Computed values

crystal & system & functional & distance from the Pd atom to its nearest neighbour, O (charge -3) [Å] & displacement of the Pd atom from the lattice site (charge -3) [Å] & distance from the Pd atom to its nearest neighbour, O (charge -4) [Å] & displacement of the Pd atom from the lattice site (charge -4) [Å] \\
\hline
monoclinic hafnia & Pd$_{\mathrm{Hf}}$ center & hybrid DFT (HSE06) & 2.06 & 0.77 & 1.95 & 1.25 \\